Computed values

Ni5Cu7 (space group #156) by DFT (PBEsol) → net magnetic moment μ 0.15 μB/atom
Co3Mo (space group #194), constrained to the Co3Ni lattice by AM05 → net magnetic moment μ 0.00 μB/atom
MoAgCl6 (space group #148), [1-100] axis strained uniaxially by +1% by HISS → net magnetic moment μ 0.12 μB/atom
Ti4CoAg (space group P4/mmm) by PBEsol+SOC → net magnetic moment μ 0.05 μB/atom
CrVCo4Al2 (space group R-3m) by r2SCAN meta-GGA → net magnetic moment μ 0.62 μB/atom
Co2RuNi2Al5 (space group #99), [001] axis strained uniaxially by -3% by r2SCAN meta-GGA → net magnetic moment μ 0.08 μB/atom
Fe2InSi (space group #123), FM ordering by PBEsol+SOC → net magnetic moment μ 0.35 μB/atom
Sr3Fe2CuO8 (space group #47) by WC → net magnetic moment μ 0.53 μB/atom